According to HSE06 hybrid DFT, tetragonal (P42/nmc) Hf0.5Zr0.5O2 with Zn on 6.25% of the cation sites and W on 6.25% of the cation sites (stress-free, one quasi-random Hf14Zr14Zn2W2O64 cell) (remark: not checked against measurements; the tetragonal cell is distorted, and is tetragonal only on average) has a shortest edge of the pseudocubic cell of 5.069 Å, a middle edge of the pseudocubic cell of 5.086 Å and a longest edge of the pseudocubic cell of 5.271 Å.